First-principles data

organosilicate glass (SiCOH) with one methyl group to each Si (modelled as Si22C22O33H66), one Ar atom, at one cell's lowest site, centred 2.66 Å from the nearest atom of the undisturbed glass, closest contact Ar to H 2.77 Å
functional: rev-vdW-DF2 on r²SCAN+rVV10 geometries
remark: not checked against measurements; the glass is a bond-switching model
incorporation energy E_inc (free-gas reference, negative means bound): -0.18 eV